{"compound": "α-cristobalite SiO₂(101) slab bearing 4.9 fluorine atoms per square nanometer", "system": "recoil ejection of SiF from the surface, kick 50° from the outward normal at a random open azimuth to the group SiF as a whole, which has 3 Si-O bonds to the surface and whose Si lies 1.45 Å below the highest atom, 1.63 nm² cell at 0 K", "method": "RPBE on r2SCAN geometries", "remark": "not checked against measurements", "frozen-atom removal energy (to take neutral SiF far away with every atom frozen) [eV]": 14.74}
{"compound": "Si(110), with one H on each top Si atom, then modified (added HF: 4.8 per nm²)", "system": "recoil ejection of SiF3 from the surface, kick along the outward normal to the group SiF3 as a whole, which has 1 Si-Si bond to the surface and whose Si lies 1.43 Å below the highest atom, 1.25 nm² cell at 0 K", "method": "r²SCAN", "remark": "this method missed its lab check on differences between elements' cohesive energies", "frozen-atom removal energy (to take neutral SiF3 far away with every atom frozen) [eV]": 3.16}